DFT results

With r2SCAN, we obtain for the Y-Ta-Fe compound YTaFe2 (No. 123) an energy of formation of 0.15 eV per atom.

Calculations on La2IrSn (P21/m) with r2SCAN yield a reflectance (450 nm) of 44 %, a reflectance (550 nm) of 40 %, a reflectance (633 nm) of 43 % and a reflectance (650 nm) of 45 %.

Calculations on Fe3Rh4Ir (Pmma) with r2SCAN yield an electrons per atom (filled shells, Fe 3d) of 6.5, a band centre from the Fermi level (filled shells, Fe 3d) of -3.54 eV, an electrons per atom (filled shells, Rh 4d) of 8.3, a band centre from the Fermi level (filled shells, Rh 4d) of -3.00 eV, an electrons per atom (filled shells, Ir 5d) of 7.9 and a band centre from the Fermi level (filled shells, Ir 5d) of -3.53 eV.

With r2SCAN, we obtain for Pt5Zn (Cmmm) a field gradient Vzz (Zn) of 1.12 ×10²¹ V/m², a field gradient's asymmetry (Zn) of 0.13, a quadrupole coupling size (Zn) of 3.32 MHz and a highest NQR line (Zn) of 0.991 MHz.

Calculations on Rb2MnSnI6 (R-3) with HSE06 yield a calculated band gap of 2.43 eV.

Calculations on CdS2O6F2 (No. 147) with r2SCAN+rVV10 yield an electron mass (in the ab plane) of 0.65 m_e and an electron mass (along c) of 0.77 m_e.

With r2SCAN, we obtain for Lu2Ba3O5Se (No. 123) an energy above hull of 0.0 meV/atom, a cohesive energy of 6.08 eV/atom and a density of 7.10 g/cm³.

With r2SCAN, we obtain for MoZnCu2La4O12 (No. 12) a hole mass (at 5° from the normal to the ab plane) of 5.4 m_e, a hole mass (at 5° from a) of 12 m_e and a hole mass (along b) of 37 m_e.